First-principles data

## Er₂HfS₅ (Pnma)
HSE06 hybrid DFT results
remark: 4f levels left out
calculated least direct gap: 2.08 eV

## Cd₂SSe₂Zn (Cmc2₁)
r2SCAN+rVV10 results
volume: 25.1 Å³ per atom

## AgF₃Mg (R-3c)
r2SCAN+rVV10 results
density: 5.38 g/cm³
energy above competing phases: -12 meV/atom
cohesive energy: 4.33 eV/atom

## AsB₂₃Ni₃₂ (Pm), no spin
r2SCAN meta-GGA results
formation energy: -0.26 eV per atom

## HfLu₁₁O₂₈Sb₃Si (C2/m), (100) facet
r2SCAN meta-GGA results
surface energy: 1.33 J/m²

## Mg₄SSe₂Te (P-4m2), P_Se center
the study of a defect (r2SCAN+rVV10, along one configuration coordinate) results
width of the defect's emission band at half its height, at 300 K: 0.42 eV
defect's Huang-Rhys factor: 16.3

## BeCo₂Si (Fm-3m)
r2SCAN meta-GGA results
density: 6.85 g/cm³
energy above competing phases: -53 meV/atom
cohesive energy: 4.98 eV/atom
states at Fermi level: 0.28 per eV per atom

## C11b NbSi2 (I4/mmm), (110) surface
r2SCAN meta-GGA results
surface energy: 1.96 J/m²

## Mg2HgCdSe4 (I-42m)
an optimally tuned hybrid (PBE-based, with a spin-orbit correction) results
calculated excess of the least direct gap over the band gap, by the optimally tuned hybrid: 0.00 eV

## AlCa₂F₇ (Pnma)
r2SCAN+U ΔSCF, scaled to measurement results
energy of Ce³⁺'s lowest 4f-5d absorption: 4.44 eV
energy of Ce³⁺'s 5d-4f emission: 4.28 eV

## AsRuTe (P2₁/c)
r2SCAN meta-GGA results
net magnetic moment: 0.00 μB per atom

## Hf3ZrO8 (P-1)
r2SCAN meta-GGA results
net magnetic moment: 0.00 μB per atom

## BaCu₂Pt₃ (P6/mmm)
DFT-LDA results
density: 13.73 g/cm³
energy above competing phases: -15 meV/atom
states at Fermi level: 0.50 per eV per atom

## Bi₄P₂Te₃ (P-3m1)
rev-vdW-DF2 results
volume: 30.2 Å³ per atom

## AgGaTeSe (I212121)
r2SCAN meta-GGA results
volume: 27.7 Å³ per atom

## Bi₅O₉Sr (P1)
r2SCAN+rVV10 results
density: 8.33 g/cm³
energy above competing phases: 95 meV/atom
cohesive energy: 4.18 eV/atom

## MgMo₃O₁₂Zr (Pna2₁), (010) facet, on: anion
r2SCAN meta-GGA results
adsorption energy of H on an anion: 0.05 eV

## CaMgTi2O6 (Pmc21)
HSE06 hybrid DFT results
calculated least direct gap: 4.17 eV

## CeCuNP (P4/nmm)
r2SCAN meta-GGA results
net magnetic moment: 0.00 μB per atom

## Cd₃Rh₂Ti₃ (P-62m)
r2SCAN meta-GGA results
density: 8.29 g/cm³
energy above competing phases: 29 meV/atom
cohesive energy: 3.93 eV/atom
states at Fermi level: 0.52 per eV per atom

## ZnInAsSe (R3m), (11-20) surface
r2SCAN meta-GGA results
surface energy: 0.45 J/m²

## wolframite-type O₄ScTa (P2/c)
r2SCAN+rVV10 results
bulk modulus: 192 GPa

## PbS₂ (P6₃mc)
vdW-DF-cx results
calculated band gap: 0.00 eV

## La₁₆RhSi₁₁ (P-4)
r2SCAN meta-GGA results
volume: 28.9 Å³ per atom

## AsCuGeS (Pmm2)
r2SCAN meta-GGA results
net magnetic moment: 0.00 μB per atom

## PbSnTe₂ (P4/mmm), Znᵢ center
the study of a defect (r2SCAN+rVV10, against HSE06's band edges) results
defect's formation energy in mid-gap, under the growth that favours it: 1.77 eV
interstitial's formation energy in mid-gap, from its element: 1.27 eV

## Ge₄InSn₂Te₈ (P-1)
r2SCAN+rVV10 results
bulk modulus: 26 GPa

## Cs₂O₆S₂ (P6₃mc), (10-10) facet
r2SCAN+rVV10 results
remark: about 1.2 eV more on a face of like energy
semilocal electron affinity: -0.32 eV
semilocal ionisation energy: 5.74 eV

## AlTi2O5 (Cmcm)
r2SCAN+U results
mass that the first step gives off as O2: 3.2 %

## BeGe₂N₄Zn (I-4)
the study of doping limits (r2SCAN, against HSE06's band edges) results
n-type doping limit below the conduction-band bottom: 0.71 eV
p-type doping limit above the valence-band top: 1.41 eV
higher doping limit: 1.41 eV

## BeP2 (C2/c), Li on Be's site
r2SCAN, against HSE06's band edges results
defect's deepest level, from the nearer band edge: 0.14 eV
dopant acceptor level above the valence-band top: 0.14 eV

## LuAP (AlLuO₃)
G₀W₀@r2SCAN results
calculated band gap by G0W0: 8.75 eV